Simulation summary

| formula | case | theory | remark | defect formation energy at charge +1, measured from the H-passivated configuration of the site [eV] | defect formation energy at charge 0, measured from the H-passivated configuration of the site [eV] | defect formation energy at charge -1, measured from the H-passivated configuration of the site [eV] |
|---|---|---|---|---|---|---|
| silicon dangling bond with two Si neighbors and one O neighbor, near the interface between Si(001) and SiO2 | 1.3 Å on the Si side of interface 1, EF − E_VBM(Si) = 0, against free H2 molecules | HSE06 hybrid DFT | one site in one model; not checked against measurements | 1.09 | 1.36 | 2.59 |
| Si dangling bond (backed by three O) near the interface of nitrided SiO2 on Si0.75Ge0.25(110) strained to Si | 6.1 Å into the amorphous SiO2 from interface 1, Fermi level at the VBM of Si0.75Ge0.25, against H2 molecules | HISS | one site in one model; not checked against measurements | 1.73 | 2.02 | 4.28 |